DFT results

1. non-crystalline In<sub>0.79</sub>Sn<sub>0.21</sub>O<sub>1.6</sub>: r2SCAN+rVV10 (remark: a learned potential made the glass) density 6.768 g/cm³, Young's modulus 104 GPa, mean coordination of the cations 5.67, mean bond length 2.137 Å, formation energy -1.77 eV/atom
2. a-Ni<sub>0.71</sub>W<sub>0.11</sub>Si<sub>0.18</sub>: r²SCAN (remark: a learned potential made the glass) density 9.830 g/cm³, mean coordination 12.2, mean bond length 2.512 Å, formation energy -0.176 eV/atom